Within ωB97M-V/SMD//B3LYP-D4, the aqueous cleavage of the Si-Si bond of Si(SiH3)2(OH)-SiH3 (a cluster model of silicon) by HF (1 further explicit water, etchant at 1 mol/L, associative path) (remark: this method missed its lab check; a lower path may exist) is found to have a gas-phase electronic part of the Gibbs energy barrier at 25 °C of 157.6 kJ/mol, a continuum solvation part of the Gibbs energy barrier at 25 °C of -58.5 kJ/mol, a zero-point part of the Gibbs energy barrier at 25 °C of -5.2 kJ/mol, a thermal enthalpy part of the Gibbs energy barrier at 25 °C of -0.3 kJ/mol and an entropic (-TΔS) part of the Gibbs energy barrier at 25 °C of 43.6 kJ/mol.